## tetragonal Al₃Zr₅(101) surface (I4/mcm, #140), t_film = 12.0 Å
MS-PBEl results
density of states within about 0.2 eV of the Fermi level: 1.205 states/eV per atom

## tetragonal Zn₄SrGe₃ (P4/mmm, #123), neutral V_Ge (5-fold site), relative to the pure elements, supercell of 32 atoms
PBEsol results
formation energy: 0.98 eV

## orthorhombic PtTiSi₂(010) surface (Pmn2₁, #31), t_film = 16.7 Å
r2SCAN results
work function: 4.00 eV

## Al2Te2Se (I41md)
PET-MAD-S 1.6 (machine-learned potential) results
volume: 34.9 Å³ per atom

## tetragonal SnZn₂Se₄ (I-42m, #121), Sb_Sn, 1-in-5 replacement
r²SCAN0 results
calculated gap between filled and empty levels: 1.483 eV
net spin moment of the cell: 1 μB
largest spin moment on one atom: 0.157 μB

## orthorhombic CdPb₂Te₃(001) surface (Immm, #71), t_film = 19.9 Å
HISS results
calculated smallest direct gap: 0.870 eV

## monoclinic BiZn₂Ba₄Sb₃ (Cm, #8)
PBEsol results
formation energy: -0.81 eV per atom

## Ta2NbWS8 (Pmm2), As substituting for S (site 4 of 4), 1 in 32
HSE06+D3(BJ) results
density of states within about 0.4 eV of the Fermi level: 0.386 states/eV per atom

## La2CuPd5Ni4 (Cmmm)
PBEsol results
formation energy: -0.40 eV per atom

## trigonal Co₂Y₃ (P-3m1, #164)
HSE06 results
density of states within about 0.2 eV of the Fermi level: 0.510 states/eV per atom

## Sn3Ge4 (P-1), Sb substituting for Sn (site 3 of 3), 1 in 12
LDA results
density of states within about 0.4 eV of the Fermi level: 0.150 states/eV per atom

## Li2CuSn2 (I41/amd), (001) surface, 9.6 Å film
HSE06 results
calculated band gap: 0.00 eV

## B5N4P (Imm2), C substituting for N (site 2 of 2), 1 in 20
r²SCAN+D3(BJ) results
calculated widest gap near the Fermi level: 0.518 eV
calculated gap between filled and empty levels: 0.000 eV

## MgCu2GeO4 (I-4)
r2SCAN results
volume: 11.8 Å³ per atom

## tetragonal Cu₂La₂CaO₆(101) surface (I4/mmm, #139), t_film = 11.1 Å
r2SCAN results
mean distance to the nearest neighbour: 2.102 Å
distance between the film's outermost nuclei: 10.66 Å
shortest distance between two atoms: 1.879 Å

## Mg2MnO3 (C2/m)
LDA results
largest spin moment on one atom: 4.304 μB

## rhombohedral GaCu₂PtSc₄ (R-3m, #166)
PET-OMAD-S (machine-learned potential) results
formation energy: -0.65 eV per atom

## SrMgAg2Ga2, (10-10) film, about 12 Å thick, with Zn for the outermost Ag
PBEsol results
mean distance to the nearest neighbour: 2.734 Å
height between the outermost atoms: 10.36 Å
distance from a replaced site to the nearest atom of the rest of the film: 2.476 Å

## tetragonal Al₄CuIrRu₂ (P4/mmm, #123), Cd_Al, 1-in-16 replacement
PBEsol results
density of states within about 0.4 eV of the Fermi level: 0.362 states/eV per atom

## tetragonal PdZrSc₂ (P4/mmm, #123)
r2SCAN results
density of states within about 0.2 eV of the Fermi level: 1.062 states/eV per atom
mean Fermi velocity: 3.092 10⁵ m/s

## Mo₃Ta₂S₁₀, two-dimensional crystal
optB88-vdW results
calculated widest gap near the Fermi level: 1.074 eV
calculated gap between filled and empty levels: 0.000 eV

## monoclinic GaYI₄ (C2/m, #12), neutral V_I (next to 2 Ga and 1 Y), cell size N_atoms = 36
LDA results
remark: doubtful
net spin moment of the cell: 0.491 μB
largest spin moment on one atom: 0.186 μB

## Zr2Co2Cu (P4/mbm), (101) surface, 12.2 Å film
r2SCAN results
density of states within about 0.2 eV of the Fermi level: 0.840 states/eV per atom

## monoclinic In₂NP (Cm, #8)
HSE12s results
calculated gap between filled and empty levels: 0.000 eV

## monoclinic RhNb (P2/m, #10)
PBEsol results
lattice constant a: 4.832 Å
lattice constant b: 2.821 Å
lattice constant c: 6.971 Å
density: 10.58 g/cm³
mean distance to the nearest neighbour: 2.726 Å
β of the conventional cell: 104.0 °

## tetragonal HfY₄N₅ (I4/m, #87)
r2SCAN results
density of states within about 0.4 eV of the Fermi level: 0.137 states/eV per atom

## TaPd9Zn2 (P4/mmm), neutral Pd vacancy (site 4 of 4), 48-atom cell, from the pure elements
HSE06 results
remark: doubtful: it includes the strain energy of another functional's geometry
formation energy: 1.88 eV

## monoclinic ordered MgSn₀.₅Si₀.₅N₂ (P2₁, #4), neutral V_N (site 1 of 4), cell size N_atoms = 32
ωB97X results
calculated gap between filled and empty levels: 5.129 eV
net spin moment of the cell: 1 μB
largest spin moment on one atom: 0.196 μB

## MgSnO3 (R3c)
HSEsol results
calculated band gap: 4.11 eV
measured: MgSnO3 (phase not stated): optical gap 3.38 eV (film, direct allowed, spray-deposited from 1:1 Mg:Sn solution, annealed at 500 C, Tauc plot)

## monoclinic MnV₃O₈ (C2, #5)
PBEsol results
remark: not the ground state
density of states within about 0.4 eV of the Fermi level: 0.344 states/eV per atom
spin polarisation near the Fermi level: -28.68 %
largest spin moment on one atom: 3.635 μB

## orthorhombic ordered Ta₀.₅Nb₁.₅C (Pmn2₁, #31), neutral V_Nb (site 1 of 3), cell size N_atoms = 24
mBEEF results
density of states within about 0.4 eV of the Fermi level: 0.498 states/eV per atom

## hexagonal ordered MoS₀.₅Te₁.₅ (P-6m2, #187), neutral S_Mo (site 2 of 3), cell size N_atoms = 36
HSE06 results
calculated gap between filled and empty levels: 0.000 eV